First-principles data

| Crystal | Symmetry | System | Method | Valence band maximum below the vacuum level [eV] |
|---|---|---|---|---|
| ZnIn4P4S | R3m, #160 | (11-20) surface plane, 8.2 Å slab | r2SCAN | 5.50 |